Calculated properties

[DFT-PBEsol] GaNbO4 (space group Pmc21) (remark: doubtful): length of lattice vector c = 5.650 Å
[DFT-PBE] BaZrO₃ (space group No. 123), Cl(O) (site 1 of 2), +1.5% equibiaxial strain parallel to (001), Cl doping level 16.7% (remark: doubtful): length of lattice vector c = 4.353 Å, ΔV/V (per-atom volumes) = 3.578 %
[DFT-PBE] ordered InP₀.₅As₀.₅ (space group No. 160), Cd(In) (next to 1 As and 3 P), substitution level 1/14 (remark: doubtful): length of lattice vector c = 21.06 Å, ΔV/V (per-atom volumes) = -0.731 %
[DFT-PBE] ordered In₀.₅Al₀.₅As₀.₅Sb₀.₅ (space group No. 160), Sn(In), substitution level 1/7 (remark: doubtful): length of lattice vector c = 21.55 Å
[DFT-PBE] LaSbRu₂O₆ (space group No. 146), N(O) (next to 2 Ru), 16.7% N doping: length of lattice vector c = 13.70 Å, mean dopant–neighbour distance over the 2 closest atoms = 1.811 Å, ΔV/V (per-atom volumes) = 3.605 %
[DFT-PBEsol] RuPt (space group No. 123), Pd(Pt), -1.6% equibiaxial strain parallel to (001), Pd doping level 12.5% (remark: doubtful: the k-mesh, or the interpolation on it, may be too coarse): length of lattice vector c = 3.928 Å, mean dopant–neighbour distance over the 12 closest atoms = 2.700 Å, ΔV/V (per-atom volumes) = -0.195 %
[r2SCAN+D3(BJ)] rhombohedral Sb₂Te₃, Se(Te) (3-fold site), substitution level 1/21 (remark: doubtful: the k-mesh, or the interpolation on it, may be too coarse): length of lattice vector c = 31.17 Å
[PBE+D3(BJ)] S (space group No. 152): length of lattice vector c = 4.411 Å, crystallographic density Dx = 2.233 g/cm3, avg. NN distance rNN = 2.077 Å, average distance between S and its 2 nearest neighbours = 2.077 Å; vs lab value: S (Fddd): density 2.06 g/cm³ (293 K)
[DFT-r2SCAN] Ba₃Ac (space group No. 194), La(Ba), substitution level 1/18: length of lattice vector c = 6.949 Å, mean dopant–neighbour distance over the 12 closest atoms = 4.192 Å, ΔV/V (per-atom volumes) = -2.320 %
[rVV10] SnCuO2 (space group P4mm) (remark: doubtful): length of lattice vector c = 4.208 Å, mean layer spacing = 4.208 Å
[r2SCAN+D3(BJ)] HfPt₃Se₄Te₄ (space group No. 143), P(Te) (next to 3 Pt), substitution level 1/12 (remark: doubtful): length of lattice vector c = 5.743 Å, ΔV/V (per-atom volumes) = -2.421 %
[DFT-PBEsol] AuGaAl (space group No. 119), at a (001) biaxial strain of +4.5% (remark: doubtful): length of lattice vector c = 5.677 Å
[DFT-PBEsol] LaScO₃ (space group No. 156): length of lattice vector c = 5.779 Å, crystallographic density Dx = 5.682 g/cm3, average distance between Sc and its 4 nearest neighbours = 2.098 Å; vs lab value: LaScO3 (perovskite, Pnma): density 5.786 g/cm³ (from unit-cell volume)
[DFT-PBE] ordered In₀.₂₅Ga₀.₇₅As (space group No. 160), Fe(Ga) (site 2 of 3), substitution level 1/12 (remark: doubtful): length of lattice vector c = 40.70 Å
[DFT-PBE] Au₂O₃ (space group No. 43), N(O) (2-fold site), 16.7% N doping: length of lattice vector c = 4.056 Å, ΔV/V (per-atom volumes) = 1.475 %
[r2SCAN+rVV10] GeSb₂Se₂Te₂ (space group No. 160), Cl(Se) (6-fold site), substitution level 1/8 (remark: doubtful): length of lattice vector c = 40.51 Å
[DFT-PBEsol] Ruddlesden–Popper Ba₃Zr₂O₇, Cl(O) (site 1 of 3), substitution level 1/14: length of lattice vector c = 21.51 Å, mean dopant–neighbour distance over the 2 closest atoms = 2.436 Å, ΔV/V (per-atom volumes) = 4.983 %
[DFT-PBEsol] Zr₂IrAuSn₂ (space group No. 160), Ru(Ir), substitution level 1/4 (remark: doubtful): length of lattice vector c = 22.05 Å
[DFT-PBEsol] beta-Si3N4 (space group P63/m), Ge substituting for N (site 1 of 2), 1 in 16: length of lattice vector c = 2.945 Å, mean dopant–neighbour distance over the 3 closest atoms = 2.326 Å, ΔV/V (per-atom volumes) = 2.895 %
[DFT-r2SCAN] ordered Cs₀.₅Li₁.₅S (space group No. 164) (remark: doubtful): length of lattice vector c = 6.362 Å
[r2SCAN+rVV10] ordered GaSe₀.₅S₀.₅ (space group No. 187), Bi(S), substitution level 1/8 (remark: doubtful: two programs disagree under rev-vdW-DF2): length of lattice vector c = 15.97 Å, ΔV/V (per-atom volumes) = 3.068 %
[PBE+D3(BJ)] SnO (space group Pmn21) (remark: doubtful): length of lattice vector c = 3.835 Å
[DFT (LDA)] AuCuO (space group Cmme), Hg substituting for Au, 1 in 8: length of lattice vector c = 4.317 Å, mean dopant–neighbour distance over the 2 closest atoms = 2.482 Å
[DFT-PBEsol] InSb (space group I-4m2), under +1% of biaxial strain in the (001) plane (remark: doubtful): length of lattice vector c = 6.448 Å